DFT results

When YSc4GaN6 (Cmmm) is calculated with DFT-PBEsol, the bulk modulus B is 199 GPa.

When BaZnOSe (Pm) is calculated with SevenNet-l3i5 (machine-learned potential), the bulk modulus B is 43 GPa.

We ran DFT (LDA) on In3As2Sb (I-4m2) and found that its bulk modulus B is 54 GPa.

We ran PET-MAD-S 1.6 (machine-learned potential) on Ge7C (P-43m) and found that its bulk modulus B is 81 GPa.

We ran PBE+D3 on Cd2Zn2S3Te (P3m1) and found that its bulk modulus B is 57 GPa.

When TaNbC2 (P4/mmm) is calculated with DFT-PBEsol, the bulk modulus B is 334 GPa.

We ran DFT-PBEsol on BiAs (R3m) and found that its bulk modulus B is 50 GPa.

We ran PET-OMat-S (machine-learned potential) on RuMoN2 (R-3m) and found that its bulk modulus B is 300 GPa.